First-principles data

Task: estimate the DD-PBE0 on HSE06 geometries result for an Al vacancy adjacent to a H interstitial defect in aluminum nitride AlN (charge +1, spin 3/2, about Cs symmetry, nucleus: Al with 4 N at 1.87 to 1.89 Å, 1.89 Å from the atom with the most spin, mean of 2 alike) (remark: a state with opposed spins is lower; the ground state is unsure).
Answer: quadrupole coupling eQVzz/h of ²⁷Al 4.23 MHz and net spin on the atom (in its Voronoi cell) 0.000 electrons

Q: What does hybrid DFT (HSE06) give for oxygen vacancy with 2 incorporated hydrogen atoms near the interface of amorphous HfO₂ on amorphous InGa₃Zn₂O₈ (6.3 Å into the a-InGa₃Zn₂O₈ from interface 1) (remark: one site in one model; shallow levels aren't counted; the passivant doesn't stay bonded at the defect; a nearby site is lower; a lower state of another sort isn't counted; the defect moves or rebonds away from this site; includes a wider rearrangement of the stack)?
A: The stable charge with the Fermi level at the VBM of amorphous InGa3Zn2O8 is 4 e and the stable charge with the Fermi level at the CBM of amorphous InGa3Zn2O8 is 2 e.

Q: What does r2SCAN+rVV10 give for Ga–Sc co-doped polar o-phase ZrO₂ (Pca2_1) with Ga on 3.12% and Sc on 3.12% of cation sites, compensated by vacancies on 1.56% of O sites (mechanically free, single SQS configuration Zr₃₀GaScO₆₃, uniform polarization flip, spacer layers turn polar and polar layers turn into spacers)?
A: The volume per cation site (at the transition state) is 33.89 Å³ and the calculated band gap (at the transition state) is 4.1 eV.

Task: estimate the DFT (r2SCAN) result for wurtzite AlN with 25% Mg and 12.5% Ta on the cation sublattice ((0001) film, +3% epitaxial strain, one Al₃₀Mg₁₂Ta₆N₄₈ SQS supercell) (remark: not checked against measurements).
Answer: longitudinal sound speed along c at open circuit 7.30 km/s